Computed values

CdHg3SSeTe2 (space group Cm)
functional: r²SCAN
atomic volume: 31.4 A^3/atom